Simulation summary

Formula; Symmetry; System; Theory; Remark; Result; experiment
Sr₃CaS₄; P4/mmm; nitrogen atom occupying a sulfur lattice site (next to 6 Sr), 1/16 substitution; rev-vdW-DF2; -; "total spin moment per cell 1.002 Bohr magnetons; max. atomic spin moment m_s 0.535 Bohr magnetons"; -
Mg₂SnGeN₄; Pmn2₁; indium atom occupying a tin lattice site, 1/4 substitution; HSE06; -; energy of substitution 2.0 eV; -
Nb₆Mo₅Al; C2/m; titanium atom occupying a niobium lattice site (next to 2 Al, 6 Mo and 6 Nb), 1/12 substitution; HSE06; -; energy of substitution 0.0 eV; -
Sr₃Au₄Al₂(010) surface; C2/m; t_film = 4.6 Å; r2SCAN; -; average DOS within approximately ±0.2 eV of the Fermi level 0.578 states/eV per atom; -
TaNb2Mo3; P4/mmm; (110) surface, 4.5 Å film; LDA; -; average DOS within approximately ±0.2 eV of the Fermi level 1.313 states/eV per atom; -
FeCo₇Ni₂; P1̄; ruthenium atom occupying a cobalt lattice site (next to 9 Co, 1 Fe and 2 Ni), 1/21 substitution; r2SCAN; -; energy of substitution 0.5 eV; -
YSc₅AlN₇; Cm; neutral scandium monovacancy (site 2 of 5), 28 atoms per supercell, pure elements as reference; PBEsol; doubtful; E_form 9.8 eV; -
ZnIr₂Sn₂(0001) surface; P3̄m1; t_film = 11.0 Å; PET-MAD-S 1.6 (machine-learned potential); -; surface energy per unit area 0.9 J/m2; -
Pt₂NiIn₄; R3̄m; -; r2SCAN; -; "cell length a 4.247 Å; lattice constant c 27.37 Å; mass per unit volume 10.58 g/cm^3; average nearest-neighbor distance ⟨d_NN⟩ 2.640 Å; closest atom–atom distance 2.548 Å"; -
Pb₂CdO₂Cl₂; C2/m; 2D sheet, thickness of 2 layers; HSE06; -; calculated min. direct gap 3.646 eV; -
SrRuCuO₅; C2/c; -; PBEsol; -; average DOS within approximately ±0.4 eV of the Fermi level 0.657 states/eV per atom; -
Zr2AuC; Cmcm; (001) surface, 4.7 Å film; r2SCAN; -; average DOS within approximately ±0.2 eV of the Fermi level 0.651 states/eV per atom; -
Ta₄WC₅; -; film, in (100) orientation,, approximately 14 Å thick, {211} in cubic notation; HSE06; -; average DOS within approximately ±0.2 eV of the Fermi level 0.360 states/eV per atom; -
Ta₂W₃Mo₂; -; film, in (101̄1) orientation,, around 11 Å in thickness, indices relative to the ordered structure's axes, outermost Ta exchanged for Nb; r2SCAN; -; average DOS within approximately ±0.2 eV of the Fermi level 0.689 states/eV per atom; -
Nb₃W₂Mo₂; R3̄m; -; HISS; -; average DOS within approximately ±0.2 eV of the Fermi level 0.489 states/eV per atom; -
wolframite-type MgWO₄; P2/c; rhenium atom occupying a tungsten lattice site, 1/4 substitution; r²SCAN+D3(BJ); doubtful: differences from other cells or methods may come from unequal k-meshes, smearings or other settings; max. atomic spin moment m_s 0.460 Bohr magnetons; -
Mg₂Ir₅AlB₂; P4/mbm; -; PBEsol; -; average DOS within approximately ±0.4 eV of the Fermi level 0.308 states/eV per atom; -
RuCo₂Ni; P6̄m2; iron atom occupying a ruthenium lattice site, 1/9 substitution; r2SCAN; -; "cell length a 2.552 Å; lattice constant c 8.176 Å; average bond length at the dopant site (12 nearest neighbors) 2.549 Å; change in cell volume per atom -0.729 %"; -
Pb2SSe; Fmmm; (010) surface, 15.0 Å film; BEEF-vdW; -; ionization energy 4.7 eV; -
Ga₄Al₄TeSe₇; P3m1; neutral selenium monovacancy (site 7 of 7), 48 atoms per supercell, pure elements as reference; r²SCAN+D4; -; E_form 3.4 eV; -
bridgmanite (MgSiO3); Pnma; Mo substituting for Mg, 1 in 8; HSE06; -; "calculated maximum gap around the Fermi energy 3.650 eV; calculated HOMO-LUMO gap 3.650 eV; total spin moment per cell 2 Bohr magnetons; max. atomic spin moment m_s 1.311 Bohr magnetons"; undoped MgSiO3 (enstatite, Pbca): band gap 8.8 eV (300 K, normal-incidence specular reflectance)
Pd₂Au; I4/mmm; neutral palladium monovacancy, in the palladium-rich limit, using a cell of 27 atoms; PET-OMAD-S (machine-learned potential); -; E_form 1.4 eV; -
TaNbVW₉; Imm2; -; PET-MAD-S 1.6 (machine-learned potential); -; "Voigt–Reuss–Hill shear modulus 105.0 GPa; Young's modulus E in the Hill approximation 270.1 GPa; frequency of the highest optical mode at Γ in the computed cell 240.2 1/cm; mixing energy relative to NbV₂W₉ and Ta₂NbW₉ in the Immm structure 2.310 meV atom⁻¹; Voigt-Reuss-Hill Poisson ratio ν_VRH 0.287; longitudinal sound velocity v_l (polycrystalline) 4.535 km/s"; -
Sc₅S₆; C2/m; molybdenum atom occupying a scandium lattice site (site 3 of 3), 1/15 substitution; HSE06; -; energy of substitution 4.0 eV; -
LaPdAuIn; R3m; lithium atom occupying a gold lattice site, 1/8 substitution; r2SCAN; -; "cell length a 4.761 Å; lattice constant c 14.16 Å; average bond length at the dopant site (10 nearest neighbors) 3.076 Å; change in cell volume per atom -0.068 %"; -
Cu₄Hg₂Ge₂Te₃S₅; Pm; -; SG4; doubtful: it includes the strain energy of another functional's geometry; formation energy -0.2 eV atom⁻¹; -
MgAgCl3; P-31m; (10-10) surface, 17.0 Å film; HSE06; -; calculated min. direct gap 4.584 eV; -
NiSi; Pmmn; -; LDA; -; average DOS within approximately ±0.4 eV of the Fermi level 0.276 states/eV per atom; -
NaCl-type GaN; -; -; TASK; -; "calculated maximum gap around the Fermi energy 1.911 eV; calculated HOMO-LUMO gap 1.911 eV"; GaN (2H, P63mc): band gap 3.44 eV (direct)
HgZn₃S₃Te; P3m1; phosphorus atom occupying a sulfur lattice site (next to 3 Hg and 1 Zn), 1/12 substitution; GAM; -; energy of substitution 1.2 eV; -
GdGa₂; P6/mmm; -; r2SCAN; -; "average DOS within approximately ±0.2 eV of the Fermi level 0.353 states/eV per atom; average electron speed at the Fermi level 6.487 10⁵ m/s; electron spin polarization in an energy window around E_F -6.69 %; max. atomic spin moment m_s 7.206 Bohr magnetons"; -
antiperovskite Ba3SnO; Pm-3m; Cl substituting for O, 1 in 8; GAM; doubtful: it includes the strain energy of another functional's geometry; energy of substitution 1.3 eV; -